F-substituted SnO<sub>2</sub> (P42/mnm, 1.56% of the O sublattice, dopant concentration 8.6×10²⁰ cm⁻³), neutral dopants in a periodic supercell, undoped r2SCAN lattice parameters, without SOC
functional: DFT-r2SCAN
remark: the same calculation in HSE06 missed its lab check
calculated change in the band gap (undoped host with as many electrons in jellium): -0.005 eV
rise of the absorption edge (undoped host with as many electrons in jellium): 1.276 eV
optical effective mass (undoped host with as many electrons in jellium): 0.376 m_e
unscreened plasma energy (undoped host with as many electrons in jellium): 1.78 eV

helium–titanium neutral-atom pair in isolation, most stable electronic state found within the spin-unrestricted approach
functional: scalar-relativistic LDA
remark: unlike r2SCAN's
net number of unpaired spins (0.25 Å apart): 2
net number of unpaired spins (0.3 Å apart): 2
net number of unpaired spins (0.35 Å apart): 2
net number of unpaired spins (1.1 Å apart): 2
net number of unpaired spins (1.2 Å apart): 2

4H-silicon carbide, Mn-on-Si substitution (Mn<sub>Si</sub>), at the h site of Si, total magnetic moment 4 μ_B for q = -1 and 5 μ_B for q = -2
functional: DFT-r2SCAN
mass-weighted displacement ΔQ between the charge states (-1/-2): 0.70 amu^½ Å
largest displacement of an atom between the charge states (-1/-2): 0.07 Å

cleavage of the Si–O bond by aqueous HF<sub>2</sub>⁻ in the Si(OH)<sub>3</sub>-OSiH<sub>3</sub> cluster model of SiO<sub>2</sub>, with 2 extra explicit water molecules and 1 M etchant, via an associative route
functional: ωB97M-V/C-PCM//B3LYP-D4
remark: this method missed its lab check
Gibbs energy of the product complex relative to the separated reactants (25 °C): 4.7 kJ/mol

adsorbed Ni(PF<sub>3</sub>)<sub>4</sub> on NiSi(111) (mixed Ni/Si termination, 2.6 Si/nm² preadsorbed), lateral cell area: 1.54 nm²
functional: rev-vdW-DF2
net Bader charge on the adsorbate: -0.11 e
work function change on adsorption: 0.02 eV
highest harmonic wavenumber of the adsorbate: 889 cm-1

surface step CH<sub>3</sub>NC(CH<sub>3</sub>)O* + O* → CH<sub>3</sub>C(O)NCH<sub>2</sub>* + OH* on the (111) face of iridium
functional: harmonic transition-state theory on rev-vdW-DF2
remark: this method missed its lab check on barriers
log10 of the forward rate constant in s⁻¹ (200 °C, per site at unit coverages): -2.5
log10 of the forward rate constant in s⁻¹ (300 °C, per site at unit coverages): 0.1
log10 of the forward rate constant in s⁻¹ (400 °C, per site at unit coverages): 1.9
log10 of the backward rate constant in s⁻¹ (300 °C, per site at unit coverages): 2.0

formation of ScCl<sub>2</sub>* and Cl* from ScCl<sub>3</sub>* on the Al/Sc-terminated Al<sub>3</sub>Sc(111) slab at an initial coverage of 10.3 Sc* per nm², lateral cell area: 1.16 nm²
functional: harmonic transition-state theory on RPBE//rev-vdW-DF2
remark: it may split as it lands; may be too fast, as any rise to the separated fragments isn't counted
log10 of the forward rate constant in s⁻¹ (200 °C): 6.2
log10 of the forward rate constant in s⁻¹ (300 °C): 7.3
log10 of the forward rate constant in s⁻¹ (400 °C): 8.1

zinc-blende-type GaN alloyed with Er at a cation fraction of 50%, 0 GPa, Ga<sub>24</sub>Er<sub>24</sub>N<sub>48</sub> quasirandom supercell, single configuration
functional: r2SCAN+rVV10
remark: not checked against measurements
lattice constant a: 4.838 Å

antiparallel ZrSe<sub>2</sub> homobilayer switching from AbC AcB to AbC BaC stacking by interlayer sliding, under -2% biaxial strain, stacking listed bottom to top, anions in uppercase
functional: rev-vdW-DF2
remark: not checked against measurements; rough, as the gap is nearly or fully closed; sensitive to the choice of valence shells
energy of a shear domain wall (Frenkel-Kontorova model): 0.629 eV/nm
energy of a tensile domain wall (Frenkel-Kontorova model): 1.009 eV/nm
width of a tensile domain wall (Frenkel-Kontorova model): 7.07 nm

gaseous Si(OMe)3(iPr-amd), iPr-amd: N,N'-diisopropylacetamidinato
functional: PBE0-D3(BJ)
shortest Si-O distance (centre to ligand): 1.622 Å
longest Si-O distance (centre to ligand): 1.635 Å
shortest Si-N distance (centre to ligand): 1.758 Å
longest Si-N distance (centre to ligand): 2.597 Å
intrinsic atomic orbital charge on the central Si: 1.73 e
Bader charge on the central Si: 3.23 e

otherwise H-covered Si(001)-2×1, reaction SiH3* → SiH* + H2(g) (elimination from an adsorbed fragment; the group's H leaves with one of its own H atoms) at the two atoms of one dimer (Si-SiH3 and Si-H), 2.36 nm² cell
functional: ωB97M-V//r2SCAN+rVV10
remark: not checked against measurements
reaction energy (to the separated products): 2.12 eV
reaction energy (to the adsorbed products, before desorption): 2.05 eV
desorption energy of the gaseous product: 0.07 eV

the reaction CNH* → CN* + H* on Si-terminated CoSi2(111)
functional: harmonic transition-state theory on optB88-vdW//rev-vdW-DF2
remark: the same calculation in rev-vdW-DF2 missed its lab check on barriers
log10 of the forward rate constant in s⁻¹ (200 °C): -0.2
log10 of the forward rate constant in s⁻¹ (300 °C): 1.9
log10 of the forward rate constant in s⁻¹ (400 °C): 3.4
log10 of the backward rate constant in s⁻¹ (300 °C, per site at unit coverages): 2.6

dissociative attachment process e + SiClBr<sub>2</sub> → Br + SiClBr⁻ in the gas phase
functional: PBE0-D3(BJ)//ωB97X-D3(BJ)
remark: not checked against measurements
thermochemical threshold energy at 0 K: 0.92 eV

*CH<sub>3</sub>C(O)CHC(CH<sub>2</sub>)O → *CH<sub>3</sub>C(O)CHCCH<sub>2</sub> + *O over Mo(321)
functional: RPBE//rev-vdW-DF2
remark: not checked against measurements
reaction energy (each species adsorbed separately): -1.16 eV

Ge in place of one Pd atom 1.9 Å below the Pd(100) surface
functional: rev-vdW-DF2
remark: this method missed its lab check on pure metals
substitution energy (Ge taken from solid Ge, Pd returned to solid Pd): -1.76 eV
segregation energy (from the like site 3.9 Å deep, negative if this site is favored): -0.04 eV

gaseous Ge(OH)(hfac), name: (hexafluoroacetylacetonato)(hydroxo)germanium
functional: B2GP-PLYP-D3(BJ)//ωB97X-D3(BJ)
remark: not checked against measurements
vertical ionization energy: 9.97 eV
adiabatic ionization energy: 9.08 eV
vertical electron affinity: 1.38 eV
adiabatic electron affinity: 2.10 eV
anion vertical detachment energy: 2.68 eV

the aqueous cleavage of the Si-Si bond of Si(SiH3)2(OH)-SiH3 (a cluster model of silicon) by HF with H3O⁺, 3 further explicit waters, etchant at 1 mol/L, its parts already together, associative path
functional: ωB97M-V/C-PCM//B3LYP-D4
remark: this method missed its lab check; the change with temperature is unreliable
log10 of the Eyring rate per bond in s⁻¹ (80 °C, 1 mol/L of preassociated etchant): -9.8

zeta-niobia, H-on-O substitution (H<sub>O</sub>), site 8f (2 × Nb, mean bond length 1.94 Å)
functional: r2SCAN with HSE06 band edges + a polaron self-interaction correction
remark: such peaks were too low in GaN; this method missed its lab check on levels
emission peak if radiative (hole capture at charge 0): 2.90 eV

hafnon (hafnium orthosilicate), N-on-O substitution (N<sub>O</sub>), charge 0, Cs symmetry, atom: the defect's N, with 1 Si and 2 Hf as neighbours
functional: HSE06 at r2SCAN's lattice
single-atom (Einstein) wavenumber (stiffest axis, with all other atoms held): 892 cm-1

polar orthorhombic Hf<sub>0.5</sub>Zr<sub>0.5</sub>O<sub>2</sub> with Ti substituting for 6.25% of the cations, (111) film, biaxial strain ε = -1%, one quasi-random cation arrangement in a Hf<sub>15</sub>Zr<sub>15</sub>Ti<sub>2</sub>O<sub>64</sub> cell
functional: r2SCAN+rVV10
mean Bader charge of Ti: 2.36 e
mean Bader charge of Hf: 2.73 e
mean Bader charge of Zr: 2.69 e
mean Bader charge of O: -1.34 e

an adlayer of atomic I on Si-terminated HfSi(210) (axes b < c < a), 1.07 nm² cell
functional: RPBE//rev-vdW-DF2
remark: not checked against measurements
mean formation energy per adsorbate (0.9 per nm², against I2(g)): -1.48 eV
mean formation energy per adsorbate (1.9 per nm², against I2(g)): -1.46 eV
mean formation energy per adsorbate (2.8 per nm², against I2(g)): -1.30 eV
mean formation energy per adsorbate (3.7 per nm², against I2(g)): -1.30 eV
mean formation energy per adsorbate (4.7 per nm², against I2(g)): -1.23 eV
mean formation energy per adsorbate (5.6 per nm², against I2(g)): -1.16 eV

insertion channel of the gas-phase SiCl<sub>2</sub> + GeH<sub>4</sub> reaction leading to GeH<sub>3</sub>SiHCl<sub>2</sub>
functional: ωB97M-V//ωB97X-D3(BJ)
Eckart tunneling factor at the highest transition state (100 °C): 1.2
Eckart tunneling factor at the highest transition state (200 °C): 1.1
Eckart tunneling factor at the highest transition state (300 °C): 1.1
Eckart tunneling factor at the highest transition state (400 °C): 1.1

Si(SiH<sub>3</sub>)F<sub>2</sub>-H + CH3COOOH reaction (Si-H oxidation in water, cluster model of Si), 1 M etchant, +3 explicit H2O, multi-step oxidation
functional: LC-ωPBE-D3(BJ)/SMD//B3LYP-D4
remark: this method missed its lab check
Gibbs energy barrier at 25 °C (largest rise from the reactants or any minimum reached first): 92.7 kJ/mol
log10 of the Eyring rate per bond in s⁻¹ (25 °C, 1 mol/L of etchant): -3.5

gaseous Cu(OH)(dmap), name: (1-dimethylamino-2-propoxo)(hydroxo)copper
functional: ωB97X-D3(BJ)
zero-point energy: 5.091 eV